Calculated properties

According to rev-vdW-DF2, an individual zirconium atom adsorbed on TiN(111) with a full oxygen adlayer continuing the nitrogen sublattice (remark: the same calculation in r2SCAN+rVV10 missed its lab check on metal adatoms; an idealized termination) has an adsorption energy from the free atom (negative if bound) of -6.755 eV.

According to r²SCAN+rVV10, a single W adatom on Sn-substituted Cu(111) (Sn in 1/4 of the top layer) (remark: this method missed its lab check on metal adatoms; the adatom is metastable, as it's lower once it enters or rearranges the surface; functionals disagree on its spin; the added element's arrangement is assumed) has an adsorption energy from the free atom (negative if bound) of -3.630 eV.